Simulation summary

The reaction O-SiMe3* + NH2 → O-SiMe2(CH2)* + NH3 (hydrogen abstraction by a radical; following O-H* + SiMe3(NMe2) → O-SiMe3* + HNMe2; the grafted Si is bonded to one O of the surface) on hydroxylated (101) surface of α-cristobalite SiO2, 4.9 OH nm⁻², all single silanols (1.63 nm² simulation cell) was studied in transition-state theory on HSE06-D3(BJ)//r2SCAN+rVV10 (remark: not checked against measurements; depends on whether the radical takes a hydrogen bond), where its log10 of the rate constant in s⁻¹ from the adsorbed state at 300 °C equals 8.2 and its log10 of the rate constant in s⁻¹ from the adsorbed state at 400 °C equals 8.9.